First-principles data

Ga2HfBr6 in P-31m; r²SCAN+rVV10; effective mass of electrons in the (001) plane: 5.6 m0; m_e* along c: 4.1 m0
Pt12In3Sb in P4/mmm; r²SCAN; average QTAIM atomic volume of Pt: 17.2 Å3; average QTAIM atomic volume of In: 12.8 Å3; average QTAIM atomic volume of Sb: 14.8 Å3
Sr2CdZnO2Se2 in P3m1; r²SCAN shifted to the HSE06 gap; theoretical absorption threshold measured from the band-gap energy: 0.05 eV; E_onset (direct absorption, α = 10/μm): 3.74 eV; absorption coefficient at 589 nm from direct transitions: 0.00 per μm; ideal solar cell efficiency for a 0.5 μm thick absorber with direct absorption only: 9.0 %
ordered La2Sn0.5Ge0.5 in P2_1/m; r²SCAN; theoretical fundamental gap including spin–orbit effects: 0.00 eV